At the r²SCAN on HSE06 geometries level, the Be-Mg pair (Be_Al–Mg_Al) in 2H-aluminum nitride (charge -1, spin 1/2, about Cs symmetry, nucleus: Mg with 4 N at 1.98 to 2.20 Å, part of the defect, 2.2 Å from the atom with the most spin) shows a ²⁵Mg quadrupolar coupling constant C_Q of 18.3 MHz and a net unpaired spin inside the atomic Voronoi polyhedron of 0.031 electrons. According to PBEsol on HSE06 geometries, the Sc-vacancy pair (Sc_Mg–V_Mg) in rock-salt magnesium oxide (charge +2, spin 3/2, about C2v symmetry, nucleus: Mg with 6 O at 2.01 to 2.24 Å, 2.24 Å from the atom with the most spin, mean of 2 alike) has a ²⁵Mg quadrupolar coupling constant C_Q of 2.41 MHz and a net unpaired spin inside the atomic Voronoi polyhedron of 0.005 electrons. At the PBEsol on HSE06 geometries level, the Mg-Mg pair (Mg_B–Mg_B) in c-boron nitride (charge -1, spin 1/2, about C2v symmetry, nucleus: Mg with 4 N at 1.82 to 1.86 Å, part of the defect, 1.86 Å from the atom with the most spin, mean of 2 alike) shows a ²⁵Mg quadrupolar coupling constant C_Q of 15.1 MHz and a net unpaired spin inside the atomic Voronoi polyhedron of 0.016 electrons.